Relaxed structures from a DFT study of CCHCC adsorbed on Al/Ru-terminated RuAl(110)

They can include metastable forms and reference structures, such as a clean host or a free molecule. Learned potentials proposed many of the starting structures, and made any amorphous part.

A slab (Al32C4HRu32), relaxed in rev-vdW-DF2 with the first 32 atoms held:
69
Lattice="10.3674 0 0 -3.4558 9.7744 0 0 0 22.5" pbc="T T F"
Ru 0.864 1.222 6
Al 3.456 1.222 6
Ru 6.048 1.222 6
Al 8.639 1.222 6
Al 0 3.665 6
Ru 2.592 3.665 6
Al 5.184 3.665 6
Ru 7.776 3.665 6
Ru -0.864 6.109 6
Al 1.728 6.109 6
Ru 4.32 6.109 6
Al 6.912 6.109 6
Al -1.728 8.553 6
Ru 0.864 8.553 6
Al 3.456 8.553 6
Ru 6.048 8.553 6
Al 0 0 8.116
Ru 2.592 0 8.116
Al 5.184 0 8.116
Ru 7.776 0 8.116
Ru -0.864 2.444 8.116
Al 1.728 2.444 8.116
Ru 4.32 2.444 8.116
Al 6.912 2.444 8.116
Al -1.728 4.887 8.116
Ru 0.864 4.887 8.116
Al 3.456 4.887 8.116
Ru 6.048 4.887 8.116
Ru -2.592 7.331 8.116
Al 0 7.331 8.116
Ru 2.592 7.331 8.116
Al 5.184 7.331 8.116
Ru 0.843 1.198 10.182
Ru 6.024 1.222 10.222
Al 8.61 1.206 10.213
Al -0.028 3.658 10.182
Ru 2.589 3.659 10.229
Al 5.205 3.664 10.185
Ru 7.771 3.671 10.201
Ru -0.833 6.106 10.236
Al 1.744 6.121 10.242
Ru 4.343 6.133 10.187
Al 6.945 6.133 10.21
Al -1.72 8.556 10.217
Al 3.454 8.553 10.208
Ru 6.049 8.556 10.211
Al 3.449 1.209 10.253
Ru 0.866 8.552 10.254
Al 1.456 2.457 12.194
Al 3.699 4.864 12.192
Ru 9.359 2.466 12.281
Ru 6.178 4.872 12.27
Ru -2.566 7.397 12.312
Al -0.031 7.413 12.34
Al 1.759 9.709 12.335
Ru 4.298 9.699 12.307
Al 10.335 0.031 12.359
Al 6.844 2.366 12.358
Ru 4.301 2.482 12.384
Ru 0.857 4.902 12.367
Al -1.689 4.955 12.378
Al 5.229 7.305 12.358
Ru 2.582 0.145 12.498
Ru 2.618 7.166 12.515
C 2.236 5.585 13.611
C 2.834 1.764 13.655
C 2.872 3.119 13.818
C 2.081 4.28 14.228
H 1.499 4.182 15.153

A slab (Al32C4HRu32), relaxed in rev-vdW-DF2 with the first 32 atoms held:
69
Lattice="10.3674 0 0 -3.4558 9.7744 0 0 0 22.5" pbc="T T F"
Ru 0.864 1.222 6
Al 3.456 1.222 6
Ru 6.048 1.222 6
Al 8.639 1.222 6
Al 0 3.665 6
Ru 2.592 3.665 6
Al 5.184 3.665 6
Ru 7.776 3.665 6
Ru -0.864 6.109 6
Al 1.728 6.109 6
Ru 4.32 6.109 6
Al 6.912 6.109 6
Al -1.728 8.553 6
Ru 0.864 8.553 6
Al 3.456 8.553 6
Ru 6.048 8.553 6
Al 0 0 8.116
Ru 2.592 0 8.116
Al 5.184 0 8.116
Ru 7.776 0 8.116
Ru -0.864 2.444 8.116
Al 1.728 2.444 8.116
Ru 4.32 2.444 8.116
Al 6.912 2.444 8.116
Al -1.728 4.887 8.116
Ru 0.864 4.887 8.116
Al 3.456 4.887 8.116
Ru 6.048 4.887 8.116
Ru -2.592 7.331 8.116
Al 0 7.331 8.116
Ru 2.592 7.331 8.116
Al 5.184 7.331 8.116
Al 3.483 1.219 10.187
Ru 6.067 1.211 10.231
Al 8.626 1.243 10.229
Ru 0.893 1.26 10.166
Al -0.011 3.687 10.183
Ru 2.585 3.656 10.207
Al 5.17 3.656 10.225
Ru 7.772 3.666 10.229
Ru -0.88 6.12 10.224
Al 1.722 6.094 10.224
Ru 4.315 6.098 10.203
Al 6.911 6.108 10.229
Al -1.716 8.539 10.243
Ru 0.859 8.549 10.223
Al 3.443 8.538 10.208
Ru 6.044 8.55 10.214
Al 0.047 0.121 12.077
Ru 4.281 2.36 12.306
Al 6.832 2.493 12.324
Ru 0.795 4.81 12.303
Ru 5.99 4.906 12.306
Al 0.055 7.268 12.315
Ru 2.619 7.292 12.303
Al 5.176 7.345 12.337
Ru 7.792 0.027 12.41
Al 1.722 2.427 12.356
Al 3.414 4.836 12.357
Al 8.578 4.933 12.351
Al 1.772 9.725 12.358
Ru -0.827 9.754 12.416
Ru 9.481 2.45 12.471
Ru 7.749 7.362 12.456
C -2.223 9.084 13.617
C 9.013 1.008 13.655
C 6.901 8.775 13.993
C 5.655 9.503 14.302
H 5.032 9.207 15.151

A slab (Al32C4HRu32), relaxed in rev-vdW-DF2 with the first 32 atoms held:
69
Lattice="10.3674 0 0 -3.4558 9.7744 0 0 0 22.5" pbc="T T F"
Ru 0.864 1.222 6
Al 3.456 1.222 6
Ru 6.048 1.222 6
Al 8.639 1.222 6
Al 0 3.665 6
Ru 2.592 3.665 6
Al 5.184 3.665 6
Ru 7.776 3.665 6
Ru -0.864 6.109 6
Al 1.728 6.109 6
Ru 4.32 6.109 6
Al 6.912 6.109 6
Al -1.728 8.553 6
Ru 0.864 8.553 6
Al 3.456 8.553 6
Ru 6.048 8.553 6
Al 0 0 8.116
Ru 2.592 0 8.116
Al 5.184 0 8.116
Ru 7.776 0 8.116
Ru -0.864 2.444 8.116
Al 1.728 2.444 8.116
Ru 4.32 2.444 8.116
Al 6.912 2.444 8.116
Al -1.728 4.887 8.116
Ru 0.864 4.887 8.116
Al 3.456 4.887 8.116
Ru 6.048 4.887 8.116
Ru -2.592 7.331 8.116
Al 0 7.331 8.116
Ru 2.592 7.331 8.116
Al 5.184 7.331 8.116
Ru 0.871 1.226 10.215
Al 3.444 1.23 10.247
Ru 6.059 1.229 10.21
Al 8.653 1.233 10.189
Al -0.008 3.671 10.224
Ru 2.591 3.657 10.215
Al 5.178 3.669 10.2
Ru 7.771 3.668 10.204
Ru -0.868 6.112 10.204
Al 1.722 6.092 10.189
Ru 4.317 6.118 10.219
Al 6.916 6.106 10.227
Ru 0.861 8.54 10.21
Al 3.468 8.544 10.231
Al -1.733 8.557 10.2
Ru 6.039 8.552 10.219
Al 1.731 9.772 12.16
Al 6.904 2.43 12.329
Ru 9.46 2.418 12.297
Al 1.653 2.496 12.331
Ru 6.026 4.831 12.301
Ru 0.873 4.936 12.297
Al 0.011 7.342 12.329
Al 5.27 7.27 12.329
Ru -2.546 7.371 12.301
Al 0.002 0.01 12.355
Ru 2.559 0.037 12.412
Ru 4.274 2.462 12.412
Al 3.447 4.882 12.355
Al 8.632 4.893 12.361
Ru 2.633 7.331 12.414
Ru 4.334 9.736 12.414
C 3.098 8.805 13.624
C 4.011 0.83 13.653
C 4.812 0.263 14.522
C 2.44 9.271 14.83
H 2.792 9.021 15.834

A slab (Al32C4HRu32), relaxed in rev-vdW-DF2 with the first 32 atoms held:
69
Lattice="10.3674 0 0 -3.4558 9.7744 0 0 0 22.5" pbc="T T F"
Ru 0.864 1.222 6
Al 3.456 1.222 6
Ru 6.048 1.222 6
Al 8.639 1.222 6
Al 0 3.665 6
Ru 2.592 3.665 6
Al 5.184 3.665 6
Ru 7.776 3.665 6
Ru -0.864 6.109 6
Al 1.728 6.109 6
Ru 4.32 6.109 6
Al 6.912 6.109 6
Al -1.728 8.553 6
Ru 0.864 8.553 6
Al 3.456 8.553 6
Ru 6.048 8.553 6
Al 0 0 8.116
Ru 2.592 0 8.116
Al 5.184 0 8.116
Ru 7.776 0 8.116
Ru -0.864 2.444 8.116
Al 1.728 2.444 8.116
Ru 4.32 2.444 8.116
Al 6.912 2.444 8.116
Al -1.728 4.887 8.116
Ru 0.864 4.887 8.116
Al 3.456 4.887 8.116
Ru 6.048 4.887 8.116
Ru -2.592 7.331 8.116
Al 0 7.331 8.116
Ru 2.592 7.331 8.116
Al 5.184 7.331 8.116
Ru 0.87 1.242 10.2
Al 3.469 1.226 10.21
Ru 6.08 1.209 10.239
Al 8.653 1.235 10.224
Al 5.184 3.649 10.208
Al 0.014 3.689 10.167
Ru 2.595 3.665 10.203
Ru 7.779 3.659 10.238
Ru -0.871 6.115 10.222
Al 1.723 6.107 10.225
Ru 4.317 6.087 10.189
Al 6.919 6.115 10.216
Al -1.731 8.543 10.224
Al 3.433 8.523 10.199
Ru 0.854 8.556 10.202
Ru 6.028 8.565 10.264
Ru 2.641 0.015 12.302
Al 5.185 0 12.325
Al 0.104 0.078 12.267
Al 1.722 2.437 12.345
Ru 4.289 2.457 12.31
Ru 0.811 4.837 12.304
Al 3.399 4.893 12.337
Ru 5.993 4.881 12.289
Al 8.584 4.931 12.332
Al -0.004 7.316 12.337
Ru 2.566 7.322 12.306
Al 5.12 7.271 12.316
Ru 7.762 0.01 12.403
Ru -0.875 2.472 12.399
Al 6.846 2.489 12.375
Ru 7.741 7.361 12.416
C 8.422 1.512 13.65
C 6.636 8.272 13.703
C 5.629 9.064 14.026
C 8.289 0.359 14.502
H 7.641 0.293 15.38

A slab (Al32C4HRu32), relaxed in rev-vdW-DF2 with the first 32 atoms held:
69
Lattice="10.3674 0 0 -3.4558 9.7744 0 0 0 22.5" pbc="T T F"
Ru 0.864 1.222 6
Al 3.456 1.222 6
Ru 6.048 1.222 6
Al 8.639 1.222 6
Al 0 3.665 6
Ru 2.592 3.665 6
Al 5.184 3.665 6
Ru 7.776 3.665 6
Ru -0.864 6.109 6
Al 1.728 6.109 6
Ru 4.32 6.109 6
Al 6.912 6.109 6
Al -1.728 8.553 6
Ru 0.864 8.553 6
Al 3.456 8.553 6
Ru 6.048 8.553 6
Al 0 0 8.116
Ru 2.592 0 8.116
Al 5.184 0 8.116
Ru 7.776 0 8.116
Ru -0.864 2.444 8.116
Al 1.728 2.444 8.116
Ru 4.32 2.444 8.116
Al 6.912 2.444 8.116
Al -1.728 4.887 8.116
Ru 0.864 4.887 8.116
Al 3.456 4.887 8.116
Ru 6.048 4.887 8.116
Ru -2.592 7.331 8.116
Al 0 7.331 8.116
Ru 2.592 7.331 8.116
Al 5.184 7.331 8.116
Ru 0.841 1.225 10.212
Al 3.449 1.218 10.208
Ru 6.046 1.219 10.231
Al 8.626 1.193 10.216
Al 0.022 3.686 10.213
Ru 2.595 3.676 10.216
Al 5.188 3.671 10.201
Ru 7.8 3.652 10.236
Ru -0.863 6.109 10.231
Al 1.732 6.121 10.205
Ru 4.319 6.111 10.199
Al 6.909 6.1 10.209
Al 3.444 8.542 10.186
Ru 6.043 8.544 10.216
Al -1.72 8.556 10.202
Ru 0.861 8.557 10.216
Ru -0.777 2.371 12.338
Al 1.793 2.406 12.313
Ru 4.304 2.476 12.293
Al 6.835 2.51 12.322
Al 3.408 4.918 12.347
Ru 5.991 4.916 12.298
Al 5.172 7.348 12.346
Ru 2.608 7.36 12.303
Ru 7.762 7.354 12.292
Al -3.415 9.74 12.308
Ru -0.855 9.75 12.302
Al 5.168 0.013 12.371
Ru 7.777 0.038 12.425
Ru 0.824 4.839 12.413
Al 8.547 4.954 12.354
Al 0.021 7.318 12.37
C 8.184 1.488 13.669
C -0.438 4.074 13.761
C 9.213 3.254 14.46
C 8.325 2.236 14.836
H 7.875 2.086 15.82
